Calculated properties

LDA predicts that AlSb in F-43m has an a-axis lattice constant of 6.130 Å, a calculated density of 4.290 g/cc, an avg. NN distance rNN of 2.654 Å, a shortest Sb–neighbor distance in the first coordination shell of 2.654 Å and a distance from antimony to the furthest atom in its first coordination sphere of 2.654 Å. In the lab, it shows a = 6.135 Å (zinc blende) and a density of 4.26 g/cm³ (300 K).

PBE+D3(BJ) gives HfTi4Se10 in P-3m1 (-3.6% biaxial strain in the (0001) plane) an a-axis lattice constant of 3.407 Å, a c-axis lattice parameter of 29.98 Å, a calculated density of 6.391 g/cc, an avg. NN distance rNN of 2.545 Å, a shortest Se–neighbor distance in the first coordination shell of 2.527 Å and a distance from selenium to the furthest atom in its first coordination sphere of 2.617 Å.

r2SCAN gives trigonal AlBN2 in P3m1 (ε_biax = +1.5% in the (0001) plane) an a-axis lattice constant of 2.884 Å, a c-axis lattice parameter of 18.60 Å, a calculated density of 3.262 g/cc, an avg. NN distance rNN of 1.671 Å, a shortest N–neighbor distance in the first coordination shell of 1.515 Å and a distance from nitrogen to the furthest atom in its first coordination sphere of 1.887 Å.

PBEsol predicts that monoclinic Tl3AsSe2S in Cm (under 2 GPa pressure) has an a-axis lattice constant of 7.104 Å, a lattice parameter b of 9.413 Å, a c-axis lattice parameter of 5.959 Å, a calculated density of 8.214 g/cc, an avg. NN distance rNN of 2.632 Å and a shortest Se–neighbor distance in the first coordination shell of 2.420 Å.

PBE gives tetragonal strontium magnesium tetrafluoride in P4/mmm an a-axis lattice constant of 3.806 Å, a c-axis lattice parameter of 5.579 Å, a calculated density of 3.861 g/cc and an avg. NN distance rNN of 2.301 Å. Experimentally, SrMgF4 (Cmcm) has a density of 3.9 g/cm³ (X-ray density, X-ray powder diffraction).

PBE predicts that rhombohedral Sn2SeTe in R-3m (+1.5% uniaxial deformation along [1-100]) has an a-axis lattice constant of 4.456 Å, a c-axis lattice parameter of 42.83 Å, a calculated density of 6.063 g/cc, an avg. NN distance rNN of 3.099 Å, a shortest Sn–neighbor distance in the first coordination shell of 3.046 Å and a distance from tin to the furthest atom in its first coordination sphere of 3.193 Å.

rVV10 predicts that GeSc2Se2Te2 in R3m (+1% biaxial strain in the (0001) plane) has an a-axis lattice constant of 4.031 Å, a c-axis lattice parameter of 41.12 Å, a calculated density of 4.957 g/cc, an avg. NN distance rNN of 2.785 Å, a shortest Ge–neighbor distance in the first coordination shell of 2.788 Å and a distance from germanium to the furthest atom in its first coordination sphere of 2.788 Å.

PBEsol predicts that trigonal SnCdCu2O4 in P-3m1 (ε_biax = +0.75% in the (0001) plane) has an a-axis lattice constant of 3.437 Å, a c-axis lattice parameter of 11.42 Å, a calculated density of 5.999 g/cc, an avg. NN distance rNN of 1.900 Å, a shortest O–neighbor distance in the first coordination shell of 1.752 Å and a distance from oxygen to the furthest atom in its first coordination sphere of 1.847 Å.

PBE predicts that trigonal NiFe2 in P-3m1 (ε_biax = -1% in the (0001) plane) has an a-axis lattice constant of 2.496 Å, a c-axis lattice parameter of 6.306 Å, a calculated density of 8.314 g/cc, an avg. NN distance rNN of 2.496 Å, a shortest Ni–neighbor distance in the first coordination shell of 2.496 Å and a distance from nickel to the furthest atom in its first coordination sphere of 2.522 Å.

PBEsol gives orthorhombic TaOTe in Pmn2_1 (under 7.5 GPa pressure) an a-axis lattice constant of 3.504 Å, a lattice parameter b of 5.185 Å, a c-axis lattice parameter of 5.518 Å, a calculated density of 10.75 g/cc, an avg. NN distance rNN of 2.264 Å and a shortest O–neighbor distance in the first coordination shell of 2.025 Å.

PBE predicts that monoclinic Sn2Ge3SiN8 in C2 (ε_biax = +2.4% in the (001) plane) has an a-axis lattice constant of 10.23 Å, a lattice parameter b of 7.124 Å, a c-axis lattice parameter of 7.090 Å, a calculated density of 5.493 g/cc, an avg. NN distance rNN of 1.865 Å and a shortest Si–neighbor distance in the first coordination shell of 1.784 Å.

PBE predicts that trigonal Ge2Si3C3Sn2 in P3m1 has an a-axis lattice constant of 3.625 Å, a c-axis lattice parameter of 15.08 Å, a calculated density of 4.867 g/cc and an avg. NN distance rNN of 2.098 Å.

PBEsol predicts that tetragonal BiBaO2Br in I4mm has an a-axis lattice constant of 4.059 Å, a c-axis lattice parameter of 13.51 Å, a calculated density of 6.838 g/cc, an avg. NN distance rNN of 2.546 Å, a shortest Bi–neighbor distance in the first coordination shell of 2.243 Å and a distance from bismuth to the furthest atom in its first coordination sphere of 2.243 Å.

PBEsol predicts that monoclinic Fe4BaKAs4 in C2/m (ε_biax = +1.5% in the (100) plane) has an a-axis lattice constant of 13.30 Å, a lattice parameter b of 3.880 Å, a c-axis lattice parameter of 7.713 Å, a calculated density of 6.097 g/cc, an avg. NN distance rNN of 2.512 Å and a shortest As–neighbor distance in the first coordination shell of 2.302 Å.

PBEsol predicts that trigonal Zn2CdSeTe2 in P3m1 has an a-axis lattice constant of 4.281 Å, a c-axis lattice parameter of 10.59 Å, a calculated density of 5.705 g/cc and an avg. NN distance rNN of 2.572 Å.

PBE gives CoFe in Amm2 (-1.5% uniaxial strain along [001]) an a-axis lattice constant of 2.856 Å, a lattice parameter b of 4.016 Å, a c-axis lattice parameter of 11.87 Å, a calculated density of 8.403 g/cc, an avg. NN distance rNN of 2.420 Å and a shortest Fe–neighbor distance in the first coordination shell of 2.413 Å. Measurements on unstrained CoFe (phase not stated) find a density of 8031 kg/m³.